First-principles data

According to ωB97M-V/SMD//B3LYP-D4, the aqueous oxidation of the Si-H bond of Si(SiH3)F2-H (a cluster model of silicon) by peracetic acid (3 further explicit waters, etchant at 1 mol/L, multistep oxidation) (remark: this method missed its lab check) has a Gibbs energy of the reactant complex relative to the separated reactants (25 °C) of 22.2 kJ/mol, a Gibbs energy of the first transition state relative to the separated reactants (Si-O forms and H transfer, 25 °C) of 29.6 kJ/mol, a Gibbs energy of the intermediate relative to the separated reactants (adduct, 25 °C) of 28.5 kJ/mol, a Gibbs energy of the second transition state relative to the separated reactants (H-O forms, Si-H breaks, O-O breaks and H transfer, 25 °C) of 76.2 kJ/mol and a Gibbs energy of the product complex relative to the separated reactants (25 °C) of -443.3 kJ/mol.

According to HSE06 hybrid DFT, interstitial C next to interstitial F in diamond cubic Si (space group Fd-3m) (charge 0, spin 1/2, about Cs symmetry, nucleus: F with 1 Si at 1.66 Å, part of the defect, 2.7 Å from the atom with the most spin) (remark: sensitive to the k-mesh) has a net spin on the atom (in its Voronoi cell) of -0.001 electrons and a net p spin on the atom (in its PAW sphere) of -0.001 electrons.

At the PBE0-D3(BJ)//ωB97X-D3(BJ) level, Cl-atom loss on electron ionization of gaseous SnCl(OH) (products: Sn(OH)⁺ + Cl + 2 e⁻) (remark: not checked against measurements) shows a thermochemical threshold energy at 0 K of 10.88 eV.

At the r2SCAN meta-GGA level, an In atom (bonded to 5 O; 3.41 Å from the defect) at interstitial H (charge +1; as a hydroxyl; nearest metals In at 2.6 Å, In at 2.7 Å, In at 2.8 Å, In at 2.9 Å and In at 3.1 Å) in amorphous-phase In2O3 (remark: such values missed their lab check, which had only other elements; a learned potential made the glass) shows a quadrupole coupling C_Q of ¹¹⁵In of -142 MHz and a field-gradient asymmetry η of 0.67.

According to HSE06 on r2SCAN geometries, an added Ni atom in a-Si3N4 (defect charge +2, EF at mid-gap, mean over cells (lowest-energy site in each)) (remark: not checked against measurements; a learned potential made the glass; the guest binds to a flaw of the glass in some cells) has a solution energy (against a free Ni atom) of -1.89 eV.

According to PBEsol ΔSCF on r2SCAN+rVV10 geometries, an O atom (bonded to H and C, and to 2 Mo of the surface) of intact adsorbed MeOH on Mo(110) surface with a 1/2 ML (2×1) oxygen overlayer in threefold sites (coverage 0.89 × 10¹⁴ cm⁻²) (remark: not checked against measurements) has a core-level O 1s binding-energy shift (relative to O bonded to H and C in gaseous MeOH, after adding the adsorbate-free surface's work function) of -0.11 eV.

According to PBEsol on r2SCAN geometries, aluminum diffusion via vacancies in TiTaN2 (space group I41/amd, #141) (ordered-alloy cell, substitutional defect at N as a complex with a N monovacancy) (remark: the same calculation in r2SCAN missed its lab check) has an activation energy of diffusion at a fixed vacancy concentration of 0.94 eV.

According to PBE0-D3(BJ)/SMD//B3LYP-D4, the aqueous oxidation of the Si-H bond of SiH-H on an edge of a ten-atom cage cut from silicon and capped with H, as on a (100) face (a cluster model of silicon) by HO2⁻ (3 further explicit waters, etchant at 1 mol/L, multistep oxidation) (remark: this method missed its lab check) has a Gibbs energy of the reactant complex relative to the separated reactants (25 °C) of 36.0 kJ/mol, a Gibbs energy of the first transition state relative to the separated reactants (Si-O forms, 25 °C) of 38.7 kJ/mol, a Gibbs energy of the intermediate relative to the separated reactants (adduct, 25 °C) of 15.7 kJ/mol, a Gibbs energy of the second transition state relative to the separated reactants (H-O forms, Si-H breaks, O-O breaks and H transfer, 25 °C) of 62.1 kJ/mol and a Gibbs energy of the product complex relative to the separated reactants (25 °C) of -409.3 kJ/mol.

At the transition-state theory on HSE06-D3(BJ)//r2SCAN+rVV10 level, the reaction [C6H6N]* + AlMe2(OiPr) → Me* + [C6H6N]AlMe(OiPr) (AlMe2(OiPr) = isopropoxodimethylaluminium) at a full inhibitor layer of aniline (bound by aniline + OH* → C6H6N* + H2O; 4.5 per nm²) on amorphous Al2O3 with 7.2 OH/nm² (lateral cell area 1.11 nm², under 10 Pa of gas) (remark: not checked against measurements; a higher saddle may lie on the way; an unconfirmed saddle; one patch of a glass that a learned potential made; the slab has a lower form; with estimated vibrations) shows a log10 of the net rate per site in s⁻¹, ignoring competing reactions (150 °C) of -32.7, a log10 of the net rate per site in s⁻¹, ignoring competing reactions (250 °C) of -27.5 and a log10 of the net rate per site in s⁻¹, ignoring competing reactions (350 °C) of -23.9.

At the PBEsol on HSE06 geometries level, the complex formed by a substitutional tin impurity at the silicon site and a native oxygen interstitial (Sn_Si–O_i) in quartz (SiO2) (space group P3221, #154) (charge +2, spin 1, about C1 symmetry, nucleus: O with 2 Si at 1.57 to 1.65 Å, 3.43 Å from the atom with the most spin) shows an isotropic ¹⁷O hyperfine coupling a of -4.11 MHz, an axial ¹⁷O hyperfine coupling b (A∥ = a + 2b) of -2.15 MHz, a quadrupole coupling eQVzz/h of ¹⁷O of -4.72 MHz and a net spin on the atom (in its Voronoi cell) of 0.025 electrons.

At the DFT (PBEsol) level, wurtzite Al0.67Sc0.33N with 16.7% Y on the cation sublattice ((0001)-oriented film at 0% biaxial strain, single Al24Sc16Y8N48 special quasirandom structure) (remark: the same calculation in r2SCAN+rVV10 missed its lab check) shows an electromechanical coupling kt² of 31.4 %.

According to r2SCAN+rVV10, single Bi atom on S-deficient freestanding monolayer 1T-TiS2, one S atom removed from the top surface (remark: not checked against measurements) has a barrier to pass through the sheet from where it lands (from above) of 3.30 eV and a barrier to pass through the sheet from where it lands (from below) of 2.35 eV.

According to r2SCAN-D4/SMD//B3LYP-D4, the aqueous cleavage of the Si-N bond of Si(NH2)3-N(SiH3)2 (a cluster model of silicon nitride) by H2PO4⁻ (3 further explicit waters, etchant at 1 mol/L, associative path) (remark: this method missed its lab check; probably overstates the barrier, as another protonated group would leave first; ωB97M-V's Si-N barriers are far below those from measured etch rates) has a Gibbs energy barrier at 25 °C (largest rise from the reactants or any minimum reached first, even off the path) of 52.2 kJ/mol and a log10 of the Eyring rate per bond in s⁻¹ (25 °C, 1 mol/L of etchant) of 3.6.

According to r2SCAN with a full core hole, an O atom (neighbours Ga at 1.87 Å (which has 4 O), In at 2.12 Å (5 O), In at 2.15 Å (5 O)) in amorphous In-Ga-Zn oxide (In:Ga:Zn = 2:2:1) (defect-free, quenched sample 2, 1 eV broadening, energy scale calibrated to ZnO's measured peak) (remark: such values missed their lab check; a learned potential made the glass) has an onset of the O K-edge absorption (where the cross-section reaches 0.25 Mb) of 531.62 eV, a centroid of the O K-edge absorption (over 528 to 548 eV) of 538.54 eV, a peak energy of the O K-edge absorption (1st of 4 peaks) of 533.3 eV, a peak energy of the O K-edge absorption (2nd of 4 peaks) of 536.7 eV, a peak energy of the O K-edge absorption (3rd of 4 peaks) of 538.9 eV and a peak energy of the O K-edge absorption (4th of 4 peaks) of 544.9 eV.

At the r2SCAN meta-GGA level, an In atom (bonded to 5 O; to 6 O without the defect; 2.51 Å from the defect) at an O vacancy (charge +2; the missing O was bonded to 2 In and 2 Ga; nearest metals In at 2.2 Å, Ga at 2.4 Å, In at 2.5 Å, Ga at 2.6 Å and Ga at 3.4 Å) in a-In-Ga-O (cation ratio In:Ga = 3:1) (remark: such values missed their lab check, which had only other elements; a learned potential made the glass; includes a lasting rearrangement of the glass) shows a quadrupole coupling C_Q of ¹¹⁵In of 302 MHz and a field-gradient asymmetry η of 0.78.

According to r2SCAN+rVV10, EtOH adsorbed on bare Si0.5Ge0.5(100), with buckled dimers (p(2×2)) (coverage 0.82 × 10¹⁴ cm⁻², molecular state) (remark: one random arrangement of the alloy) has a net Bader charge on the adsorbate of -0.06 e and a vacuum level shift on adsorption of -0.74 eV.

According to RPBE//rev-vdW-DF2, the reaction SiCl3F* → SiCl2F* + Cl* on Si-terminated NbSi2(10-12) (remark: the reactant is unbound in this method, so this means little) has an activation barrier from the adsorbed reactant of 0.74 eV.

At the r2SCAN meta-GGA level, a Ga atom (bonded to 4 O; 3.03 Å from the defect) at an O vacancy holding one H (charge -1; as H on metal; the missing O was bonded to 1 In and 2 Ga; nearest metals Ga at 1.7 Å, In at 1.8 Å, Ga at 2.3 Å, Ga at 3.2 Å and Ga at 3.3 Å) in amorphous In-Ga-Zn-O (In:Ga:Zn = 1:4:1) (remark: not checked against measurements; a learned potential made the glass; metals trap two of the electrons, and in HSE06 such forms are almost never as stable as charge +1; without the cell's charged background, about 0.2 eV higher per unit of positive charge; with the core hole its sign may differ) shows an initial-state Ga 1s binding-energy shift (relative to its element's mean in the defect-free film) of 0.38 eV and an initial-state Ga 1s binding-energy shift (relative to the same atom without the defect) of 0.06 eV.

At the r2SCAN+rVV10 level, polar orthorhombic (Pca21) HfO2 with Mg on 6.25% of the cation sites and compensating vacancies on 3.12% of the O sites ((001)-oriented film at +2% biaxial strain, single Hf30Mg2O62 special quasirandom structure) (remark: not checked against measurements) shows a lattice constant a of 5.308 Å, a lattice constant b of 5.124 Å and a lattice constant c of 5.003 Å.

At the r2SCAN + defect scattering theory level, YSi (space group Cmcm, #63) (remark: not checked against measurements; this defect holds the excess only above a site fraction of about 2e-10 at 400 °C) shows a residual resistivity per at.% of excess Si (dilute limit, with off-center Si on Y's site as the compensating defect) of 48.8 μΩ cm.

According to HSE06 on r2SCAN geometries, a Zn atom (bonded to 5 O; 2.75 Å from the defect) at interstitial H (charge +1; as a hydroxyl; nearest metals Zn at 2.4 Å, Zn at 2.6 Å, Zn at 2.6 Å, In at 2.7 Å and Zn at 2.8 Å) in amorphous In-Zn oxide (In:Zn = 1:2) (remark: such values missed their lab check; a learned potential made the glass) has a quadrupole coupling C_Q of ⁶⁷Zn of 21.7 MHz.

At the harmonic transition-state theory on optB88-vdW//rev-vdW-DF2 level, CO* + OH* formation from COOH* on the (10-11) plane of ε-TaN with a terminating N layer (remark: the same calculation in rev-vdW-DF2 missed its lab check on barriers) shows a log10 of the forward rate constant in s⁻¹ (200 °C) of 7.4, a log10 of the forward rate constant in s⁻¹ (300 °C) of 8.5, a log10 of the forward rate constant in s⁻¹ (400 °C) of 9.2 and a log10 of the backward rate constant in s⁻¹ (300 °C, per site at unit coverages) of -1.0.

According to ωB97M(2)//PBE0-D3(BJ), the gas-phase reaction GaH2(OtBu) → GaH(OtBu) + H (remark: not checked against measurements) has a bond dissociation enthalpy at 298 K of 331.3 kJ/mol.

At the RPBE//r2SCAN+rVV10 level, the reaction RuO4 → RuO2* + O* + O* (in which further bonds part too) on bare TiN(100) slab (in-plane cell area 1.16 nm²) (remark: r2SCAN+rVV10 missed its lab check on barriers; a higher saddle may lie on the way; other bonds change too; the adsorbed molecule has a nearly broken bond) shows an activation barrier (from the adsorbed state) of 1.77 eV.

At the r2SCAN+rVV10 level, pentakis(dimethylamido)tantalum adsorbed on a full inhibitor layer of acetylacetone (enol) (bound by Hacac → C5H7O2* + ½ H2; 2.7 per nm²) on bare Cu(111) (1.48 nm² cell) (remark: not checked against measurements) shows a molecular adsorption energy (negative if bound) of -0.68 eV.

At the DD-PBE0 level, hydrogen interstitial (H_i) in amorphous In-Zn oxide with In:Zn = 2:1 (number of atoms: 168, sample index: 2, Fermi level: CBM, reference: ½H2) (remark: a learned potential made the glass; not checked against measurements) shows a formation energy at the most stable site (charge +1) of -1.39 eV and a formation energy at the most stable site (charge -1, counting only the hydride at -1) of 0.63 eV.

At the harmonic transition-state theory on r2SCAN+rVV10//rev-vdW-DF2 level, the reaction Hf(N(CH3)2)* → Hf* + N(CH3)2* on Si-terminated HfSi(210) (axes b < c < a) (remark: the same calculation in rev-vdW-DF2 missed its lab check on barriers) shows a log10 of the forward rate constant in s⁻¹ (200 °C) of -4.0, a log10 of the forward rate constant in s⁻¹ (300 °C) of -1.0, a log10 of the forward rate constant in s⁻¹ (400 °C) of 1.2 and a log10 of the backward rate constant in s⁻¹ (300 °C, per site at unit coverages) of 9.4.

At the RPBE//rev-vdW-DF2 level, TaCl3 adsorbed on the (10-12) facet of TaSi2 with Si as the terminating layer (remark: the same calculation in rev-vdW-DF2 missed its lab check on binding energies; the surface itself rearranges; may be bound too weakly, as this method favours another spin) shows a harmonic free energy of adsorption at 10 Pa (200 °C) of -1.57 eV, a harmonic free energy of adsorption at 10 Pa (300 °C) of -1.29 eV and a harmonic free energy of adsorption at 10 Pa (400 °C) of -1.01 eV.

According to r2SCAN meta-GGA, a Ga atom (bonded to 4 O; 3.84 Å from the defect) at interstitial H (charge -1; as H on metal; nearest metals Ga at 1.7 Å, Ga at 1.8 Å, Ga at 3.2 Å, Ga at 3.3 Å and Ga at 3.6 Å) in a-Ga-Zn-O (cation ratio Ga:Zn = 2:1) (remark: not checked against measurements; a learned potential made the glass; usually not the lowest form at this charge; includes a lasting rearrangement of the glass; without the cell's charged background, about 0.2 eV higher per unit of positive charge; with the core hole its sign may differ) has an initial-state Ga 1s binding-energy shift (relative to its element's mean in the defect-free film) of 0.45 eV and an initial-state Ga 1s binding-energy shift (relative to the same atom without the defect) of 0.13 eV.

According to r2SCAN+rVV10, Fe single atom on suspended monolayer h-BN with a single V_B defect (remark: not checked against measurements; leaving the opening costs more) has a barrier to pass through the sheet from where it lands of 1.01 eV.

At the PBE0-D3(BJ)//ωB97X-D3(BJ) level, the gas-phase ion-pair formation e⁻ + LaHEt2 → LaHEt⁺ + C2H5⁻ + e⁻ (remark: not checked against measurements) shows a thermochemical threshold energy at 0 K of 8.07 eV.

According to LC-ωPBE, a threefold-coordinated C atom (Si_3≡C•) near the interface of SiO2 on polar 4H-SiC faces (0.8 Å into the 4H-SiC from interface 2, the C face, (000-1), of 4H-SiC against SiO2, total charge 0, reaction: C• + HF → C-F + H) (remark: one path at one site in one model; not checked against measurements) has an energy of the initial state relative to the neutral dangling bond alone and HF in the gas of -0.13 eV, an energy of the transition state relative to the neutral dangling bond alone and HF in the gas of 3.46 eV, an energy of the final state relative to the neutral dangling bond alone and HF in the gas of 2.37 eV and a reaction energy from separated reactants to separated products of 2.32 eV.